Simulation summary

| crystal | space group | functional | theoretical largest gap near E$_F$ [eV] | theoretical occupied-unoccupied gap [eV] |
|---|---|---|---|---|
| Hg4Zn12Se11STe4 | Cm | TM | 0.377 | 0.377 |